{"compound": "beta-Ga2O3", "space_group": "C2/m", "system": "Ca on Ga's site next to Li on Ga's site, charge -2, spin 1/2, on the Ga site with 4 O at a mean 1.84 Å and the Ga site with 6 O at a mean 2.00 Å, about C1 symmetry", "method": "r²SCAN on HSE06 geometries", "integrated spin density summed over all Ca sites [electrons]": 0.00, "integrated spin density summed over all Ga sites [electrons]": -0.01, "integrated spin density summed over all Li sites [electrons]": 0.00, "integrated spin density summed over all O sites [electrons]": 1.01}
{"compound": "wurtzite gallium(III) nitride", "system": "Ca_{Ga}–Sc_{Ga} pair, net charge +1, S = 1 spin state, roughly Cs-symmetric", "method": "HSE", "integrated spin density summed over all Ca sites [electrons]": 0.09, "integrated spin density summed over all Ga sites [electrons]": -0.05, "integrated spin density summed over all N sites [electrons]": 1.96, "integrated spin density summed over all Sc sites [electrons]": 0.00}